Computed values

With r2SCAN+rVV10, we obtain for a C atom (in C12H29N3Ta; bonded to N and 3 C) of reacted Ta(NtBu)(NEt2)3 (split into C12H29N3Ta (on O and Zr) and C4H10N (on Zr)) on clean (-111) face of ZrO2 in the monoclinic phase (surface concentration Γ = 0.56 nm⁻²) (remark: other products may be lower) a length of the C–N bond of 1.46 angstrom, a r(C-C) of 1.53 angstrom and a Δz above the uppermost heavy atom of the adsorbate-free surface of 2.4 angstrom.
Calculations on the Mg–C complex (Mg_B–C_B) in BN (space group F-43m) (charge state 0, Cs symmetry) with PBEsol at r2SCAN's lattice yield a shortest C–N bond length at the defect of 1.431 angstrom.
Calculations on a C atom (bonded to N and 3 C) of intact adsorbed tBuNHNH2 on adsorbate-free Cu (111) facet (surface concentration Γ = 1.14 nm⁻²) with r2SCAN+rVV10 yield a length of the C–N bond of 1.50 angstrom, a minimum C–C bond length of 1.52 angstrom, a C-C bond length (max) of 1.53 angstrom and a Δz above the uppermost heavy atom of the adsorbate-free surface of 3.4 angstrom.